DFT results

With SevenNet-l3i5 (machine-learned potential), we obtain for monoclinic LaY$_{5}$Cl$_{6}$ in Cm (remark: doubtful: it includes the strain energy of another functional's geometry) a formation energy of -1.5 eV atom⁻¹.
Calculations on orthorhombic Cr$_{2}$MoIr$_{6}$Zn$_{3}$ in Cmmm with DFT-PBEsol yield a formation energy of -0.2 eV atom⁻¹.
Calculations on BaTa2O6 in P-31m with MS2 yield a formation energy of -3.0 eV atom⁻¹.
Calculations on orthorhombic MoNi in Pmma with DFT-PBEsol yield a formation energy of 0.0 eV atom⁻¹.
With DFT-PBEsol, we obtain for triclinic Al$_{2}$Si$_{2}$S$_{3}$O$_{3}$ in P1 a formation energy of -1.7 eV atom⁻¹.
Calculations on tetragonal PtNi$_{2}$Ga in P4/mmm with TM yield a formation energy of -0.4 eV atom⁻¹.
With DFT-HSE06, we obtain for tetragonal Rb$_{2}$PdH$_{2}$ in I4/mmm a formation energy of -0.3 eV atom⁻¹.
Calculations on tetragonal MgNiIn in I4mm with DFT-PBEsol yield a formation energy of -0.1 eV atom⁻¹.
With DFT-PBEsol, we obtain for monoclinic Rb$_{6}$Au$_{2}$IBr$_{3}$ in C2 a formation energy of -1.2 eV atom⁻¹.
With DFT-PBEsol, we obtain for rhombohedral AuGaSe$_{2}$ in R$\bar{3}$m a formation energy of -0.2 eV atom⁻¹.
With PET-MAD-S 1.6 (machine-learned potential), we obtain for Ca2Ir2ZnSi in P4mm a formation energy of -0.6 eV atom⁻¹.
With r2SCAN+D4, we obtain for tetragonal In$_{8}$NP$_{7}$ in P$\bar{4}$m2 a formation energy of -0.3 eV atom⁻¹.